The reaction Sc* + 3 F* + THF(g) → Sc vacancy + ScF3(THF)(g) at a top Sc atom (originally bonded to 5 F) on ScF$_{3}$(100) at its fivefold site (A = 1.62 nm² per surface cell) was studied in HSE06-D3(BJ)//r2SCAN+rVV10 (remark: not checked against measurements; includes a rearrangement of the surface; the vacancy's form may be peculiar to r2SCAN+rVV10), where its ΔE$_{rxn}$ per atom removed (overall reaction) equals 4.37 eV.
The etch reaction ZnF2(s) + 2 PMe3(g) → ZnF2(PMe3)2(g) of bulk ZnF2 (P42/mnm) was studied in RPBE//r2SCAN+rVV10 (remark: only r2SCAN+rVV10 has a lab check's verdict), where its ΔE$_{rxn}$ per atom removed (overall reaction) equals 0.07 eV.
Within ωB97M-V//r2SCAN+rVV10, the reaction Ti* + 4 F* + HI(g) → Ti vacancy + TiF3I(g) + HF(g) at a top Ti atom (originally bonded to 4 O and 2 F) on fluorinated anatase TiO$_{2}$(101) with an F coverage of 10.3 nm⁻² (A = 1.16 nm² per surface cell) (remark: r2SCAN+rVV10 missed its lab check on which materials etch) is found to have a ΔE$_{rxn}$ per atom removed (overall reaction) of 3.97 eV.
Within rev-vdW-DF2//r2SCAN+rVV10, the reaction Ga* + 3 F* + CH3OH(g) → Ga vacancy + GaF2(OCH3)(g) + HF(g) at a top Ga atom (originally bonded to 6 F) on sixfold-coordinated site on GaF$_{3}$(01$\bar{1}$2) (A = 2.01 nm² per surface cell) (remark: r2SCAN+rVV10 missed its lab check on which materials etch) is found to have a ΔE$_{rxn}$ per atom removed (overall reaction) of 3.80 eV.